Simulation summary

We ran HSE06 ΔSCF on r2SCAN+rVV10 geometries on a Cl atom (in Cl4Nb; bonded to Nb; one of 2 alike) of reacted NbCl5 (split into Cl4Nb (on Al and O) and Cl (on Al)) on bare α-Al2O3(0001) (coverage 0.73 per nm²) (remark: not checked against measurements; other products may be lower) and found that its Cl 2p3/2 core-level shift vs. the mean of the non-equivalent Nb-bonded Cl sites in gaseous NbCl5 is -2.24 eV.